{"compound": "Sr3ScTi2O9", "space_group": "P-3m1", "method": "HSE06", "electronic density of states near the Fermi level (within about 0.4 eV) [states/eV per atom]": 0.335}
{"compound": "tetragonal Sr₂Ir₂GaGe (strontium iridium gallium germanide)", "space_group": "P4mm", "system": "Zn-on-Ge substitution, 1-in-4 replacement", "method": "PBEsol", "electronic density of states near the Fermi level (within about 0.4 eV) [states/eV per atom]": 0.438}
{"compound": "trigonal Sc₃C₂ (scandium carbide)", "space_group": "P3̄m1", "system": "N-on-C substitution, 1-in-14 replacement", "method": "HSE06", "electronic density of states near the Fermi level (within about 0.4 eV) [states/eV per atom]": 0.257}
{"compound": "Ta10Ga6N", "space_group": "P-31m", "system": "Cd substituting for Ga, 1 in 12", "method": "TM", "remark": "doubtful: the average over energy may be far from the value at the Fermi level itself, and can even change the other way", "electronic density of states near the Fermi level (within about 0.4 eV) [states/eV per atom]": 0.436}